formula  space group  system  functional  remark  result
tetragonal YRu4P2  P42/mnm, tetragonal  (001)-oriented surface, 7.5 Å thick layer  HSE06  -  calculated band gap 0.00 eV
orthorhombic Pb3SnSe3Te  Amm2, orthorhombic  neutral Se vacancy (VSe) (next to 4 Pb and 2 Sn), 32-atom host supercell, chemical potentials taken from the elemental phases  mBEEF  doubtful: it includes the strain energy of another functional's geometry  formation energy 2.31 eV
hexagonal Y3RhAgPdGa3  P-6, hexagonal  -  WC  doubtful: it includes the strain energy of another functional's geometry  energy of mixing from Y3RhPd2Ga3 and Y3RhAg2Ga3 in the P-62m structure -2.853 meV/atom
La2AsBi  R-3m  -  r2SCAN  -  lattice constant a 4.529 Å; lattice constant c 22.41 Å
ThSi2-type YSi2  I41/amd, tetragonal  Pt on the Si site (PtSi), 1/20 substitution  r2SCAN  -  lattice constant a 4.078 Å; lattice constant c 13.86 Å; mean distance from the doped site to its 3 nearest neighbours 2.306 Å; change in volume per atom 0.232 %
cubic V15Ru  Pm-3m, cubic  neutral C at an interstitial site (C_i), 32 atoms per supercell  LDA  -  density of states within about 0.4 eV of the Fermi level 1.277 states/eV per atom
enargite-type Cu3PS4  -  Cr on the Cu site (CrCu) (site 1 of 2), 8.33% Cr substitution  LDA  -  net spin moment of the cell 5 μB; largest spin moment on one atom 4.388 μB
tetragonal SrMgAg5  I-4m2, tetragonal  (100)-oriented surface, 7.2 Å thick layer  HISS  doubtful  work function 3.87 eV